According to DFT-r2SCAN, crystalline Re3Ni/a-ZrO2, with 7 interfacial O atoms per nm² (remark: a learned potential made the glass) has a separated-electrode WF of 5.990 eV and a W_sep (unrelaxed) of 2.181 J m-2. According to DFT-r2SCAN, Ru3W/a-Al2O3 (remark: a learned potential made the glass) has a separated-electrode WF of 4.422 eV and a W_sep (unrelaxed) of 1.772 J m-2. According to DFT-r2SCAN, Pt3Si/a-Al2O3 (remark: a learned potential made the glass) has a separated-electrode WF of 5.137 eV and a W_sep (unrelaxed) of 1.319 J m-2. At the DFT-r2SCAN level, largely disordered MgPt on amorphous HfSiO4 (remark: a learned potential made the glass) shows a separated-electrode WF of 3.407 eV and a W_sep (unrelaxed) of 2.428 J m-2. According to DFT-r2SCAN, crystalline Ti3MoC4/a-HfO2 (remark: a learned potential made the glass) has a separated-electrode WF of 3.813 eV and a W_sep (unrelaxed) of 1.437 J m-2. According to DFT-r2SCAN, Cu3Os on amorphous Al2O3 (remark: a learned potential made the glass) has a separated-electrode WF of 4.201 eV and a W_sep (unrelaxed) of 1.224 J m-2. At the DFT-r2SCAN level, Tc3Ta/a-ZrO2 (remark: a learned potential made the glass) shows a separated-electrode WF of 4.189 eV and a W_sep (unrelaxed) of 2.853 J m-2. According to DFT-r2SCAN, crystalline chromium/a-HfO2, with 7 interfacial O atoms per nm² (remark: a learned potential made the glass) has a separated-electrode WF of 5.616 eV and a W_sep (unrelaxed) of 2.043 J m-2. According to DFT-r2SCAN, crystalline Hf3Al/a-HfSiO4, with 2 interfacial O atoms per nm² (remark: a learned potential made the glass) has a separated-electrode WF of 3.904 eV and a W_sep (unrelaxed) of 2.611 J m-2. At the DFT-r2SCAN level, crystalline NbWC2 on amorphous HfO2 with 2 O/nm² between them (remark: a learned potential made the glass) shows a separated-electrode WF of 5.586 eV and a W_sep (unrelaxed) of 3.299 J m-2. At the DFT-r2SCAN level, crystalline Hf3TiN4/a-ZrO2, with 2 interfacial O atoms per nm² (remark: a learned potential made the glass) shows a separated-electrode WF of 4.821 eV and a W_sep (unrelaxed) of 4.821 J m-2. According to DFT-r2SCAN, largely disordered strontium/a-ZrO2, with 7 interfacial O atoms per nm² (remark: a learned potential made the glass) has a separated-electrode WF of 2.919 eV. According to DFT-r2SCAN, crystalline ScTaN2 on amorphous HfO2 with 4.5 O/nm² between them (remark: a learned potential made the glass) has a separated-electrode WF of 5.053 eV. According to DFT-r2SCAN, Ru3Sr/a-Al2O3 (remark: a learned potential made the glass) has a separated-electrode WF of 2.444 eV and a W_sep (unrelaxed) of 1.867 J m-2. At the DFT-r2SCAN level, largely disordered thallium/a-Al2O3, with 4.5 interfacial O atoms per nm² (remark: a learned potential made the glass) shows a separated-electrode WF of 4.066 eV. According to DFT-r2SCAN, largely disordered MgNi/a-HfO2, with 2 interfacial O atoms per nm² (remark: a learned potential made the glass) has a separated-electrode WF of 3.786 eV and a W_sep (unrelaxed) of 3.693 J m-2. At the DFT-r2SCAN level, crystalline triniobium aluminide/a-HfO2, with 7 interfacial O atoms per nm² (remark: a learned potential made the glass) shows a separated-electrode WF of 4.953 eV and a W_sep (unrelaxed) of 3.200 J m-2. According to DFT-r2SCAN, crystalline copper/a-ZrO2 (remark: a learned potential made the glass) has a separated-electrode WF of 4.893 eV and a W_sep (unrelaxed) of 0.722 J m-2. At the DFT-r2SCAN level, crystalline Zr3WN4/a-HfO2, with 2 interfacial O atoms per nm² (remark: a learned potential made the glass) shows a separated-electrode WF of 4.557 eV and a W_sep (unrelaxed) of 4.101 J m-2. At the DFT-r2SCAN level, largely disordered BaNi/a-HfSiO4, with 4.5 interfacial O atoms per nm² (remark: a learned potential made the glass) shows a separated-electrode WF of 2.342 eV. At the DFT-r2SCAN level, crystalline Re3Ru on amorphous Al2O3 with 4.5 O/nm² between them (remark: a learned potential made the glass) shows a separated-electrode WF of 5.473 eV and a W_sep (unrelaxed) of 1.661 J m-2. According to DFT-r2SCAN, crystalline Cr3Ru/a-HfO2, with 2 interfacial O atoms per nm² (remark: a learned potential made the glass) has a separated-electrode WF of 4.815 eV and a W_sep (unrelaxed) of 3.455 J m-2. According to DFT-r2SCAN, largely disordered AlLu/a-Al2O3, with 4.5 interfacial O atoms per nm² (remark: a learned potential made the glass) has a separated-electrode WF of 3.328 eV. At the DFT-r2SCAN level, largely disordered Sc3Ru/a-HfO2, with 7 interfacial O atoms per nm² (remark: a learned potential made the glass) shows a separated-electrode WF of 3.251 eV. At the DFT-r2SCAN level, crystalline tantalum carbide/a-ZrO2, with 2 interfacial O atoms per nm² (remark: a learned potential made the glass) shows a separated-electrode WF of 5.542 eV and a W_sep (unrelaxed) of 3.925 J m-2. At the DFT-r2SCAN level, largely disordered Mg3Tl/a-Al2O3, with 4.5 interfacial O atoms per nm² (remark: a learned potential made the glass) shows a separated-electrode WF of 3.865 eV. According to DFT-r2SCAN, crystalline HfTaN2/a-Al2O3, with 4.5 interfacial O atoms per nm² (remark: a learned potential made the glass) has a separated-electrode WF of 5.564 eV. According to DFT-r2SCAN, crystalline WAlC2/a-HfO2, with 4.5 interfacial O atoms per nm² (remark: a learned potential made the glass) has a separated-electrode WF of 5.373 eV. According to DFT-r2SCAN, CaMn on amorphous ZrO2 (remark: a learned potential made the glass) has a separated-electrode WF of 2.911 eV and a W_sep (unrelaxed) of 3.160 J m-2. At the DFT-r2SCAN level, crystalline Nb3TiN4 on amorphous Al2O3 (remark: a learned potential made the glass) shows a separated-electrode WF of 2.813 eV and a W_sep (unrelaxed) of 1.505 J m-2. At the DFT-r2SCAN level, crystalline TaTiC2 on amorphous ZrO2 with 2 O/nm² between them (remark: a learned potential made the glass) shows a separated-electrode WF of 5.828 eV and a W_sep (unrelaxed) of 3.920 J m-2. At the DFT-r2SCAN level, Y3Ga/a-Al2O3 (remark: a learned potential made the glass) shows a separated-electrode WF of 2.981 eV.